| compound | space group | case | method | remark | calculated band gap Eg [eV] | expt. |
|---|---|---|---|---|---|---|
| Ti2Fe2Ir2AlGa | P-4m2 | - | mTASK | - | 0.62 | - |
| GaYCO | P6_3mc | - | ωB97X | - | 7.03 | - |
| CsLuO2 | R-3m | - | r2SCAN | - | 2.69 | - |
| Mn3Nb2Ta | I4/mmm | - | r2SCAN | - | 0.00 | - |
| ZrSe3 (zirconium triselenide) | P2_1/m | -0.8% [001] uniaxial strain | rev-vdW-DF2 | doubtful: the gap is so narrow that the bands may be crossed or inverted | 0.05 | unstrained ZrSe3 (ZrSe3 type, P21/m): optical gap 1.25 eV |
| BiZnAg | C2/m | - | r2SCAN+SOC | - | 0.00 | - |
| Fe2Co3PtNi2 | Pmm2 | - | PBEsol+DMFT | - | 0.00 | - |
| AuIr3Hf4 | Pm | - | HISS | - | 0.00 | - |
| Sn2NiInCu | P3m1 | - | HSE06 | - | 0.00 | - |
| cubic germanium monotelluride | Fm-3m | under an applied pressure of 4 GPa | PBEsol0 | doubtful | 0.82 | GeTe (amorphous) at ambient pressure: optical gap 0.7 eV (amorphous) |
| Rh3Pu | Pm-3m | ε_biax = +2% in the (110) plane | PBEsol | - | 0.00 | unstrained Rh3Pu (AuCu3 type, Pm-3m): band gap 0 eV (metallic, no gap) |
| Mn2LaGeSi | I4mm | in the ferromagnetic phase | WC | - | 0.00 | - |
| WUB4 | Cmmm | ε_biax = +3% in the (001) plane | PBEsol | - | 0.00 | - |
| Bi2InGaC2O2 | P3m1 | - | HSE06 | - | 1.32 | - |
| SiO2 (silicon dioxide) | P6_322 | uniaxially strained by -2.4% along [0001], zero transverse strain | RS-DDH | - | 9.92 | unstrained SiO2 (phase not stated): band gap 9.0 eV (300 K) |
| Hg2PoTe | P4/mmm | - | HSE12 | - | 0.00 | - |
| Sn2AgNi4Sb | I4/mmm | same cell size and shape as Ni4InSn2Sb | PBEsol | - | 0.00 | - |
| RhRb5TeO2 | P4/mmm | - | LDA | - | 0.69 | - |
| AlPt2Hf | Fm-3m | - | LDA (VWN) | - | 0.00 | - |
| InAlGa4Y2N8 | Amm2 | - | r2SCAN50 | - | 5.15 | - |
| Cd8SeTe7 | R3m | - | MGGAC | - | 1.64 | - |
| Pd3Fe5Cr2 | P2/m | +2.25% shear deformation between [001] and [010] | PBEsol+DMFT | - | 0.00 | - |
| C6HF2N3O6 | C2 | under an applied pressure of 1.5 GPa | evGW0@PBEsol | - | 5.88 | - |
| Fe3NbTe4 | P-43m | - | PBEsol+DMFT | - | 0.45 | - |
| In7PBi4Sb2 | R3m | - | HSE06 | - | 0.00 | - |
| GaCo3 | I4/mmm | same cell size and shape as Rh3Ga | PBEsol | - | 0.00 | - |
| Cd3ZnS3Se | R3m | on the lattice of Pb3ZnS3Se | HSE06 | - | 1.06 | - |
| Mn2WV2 | R-3m | - | r2SCAN+SOC | - | 0.00 | - |
| CuFeAg2P2O8 | P-4 | uniaxially strained by +3% along [001], zero transverse strain | r2SCAN | - | 0.00 | - |
| LaNa2SbSe4 | P2/m | - | HSE06 | - | 1.57 | - |
| Hf4C3S | Cmmm | - | r2SCAN | - | 0.00 | - |
| C6N12O16 | P2_1/c | under an applied pressure of 1 GPa | DD-PBE0 | - | 5.71 | - |